CrPSeS3 [C2/m], at 600 K; r2SCAN+rVV10; frequency below which heat is carried (50%) 48 cm-1; frequency below which heat is carried (90%) 115 cm-1
Al8Mo3 [C2/m], 600 K; DFT-r2SCAN; frequency below which heat is carried (50%) 114 cm-1; frequency below which heat is carried (90%) 253 cm-1
Sn2ZrSe4 [Pbam], 300 K; r2SCAN+rVV10; frequency below which heat is carried (50%) 43 cm-1; frequency below which heat is carried (90%) 132 cm-1
Cr4CuAgSe8 [F-43m], 300 K; DFT-r2SCAN; frequency below which heat is carried (50%) 34 cm-1; frequency below which heat is carried (90%) 105 cm-1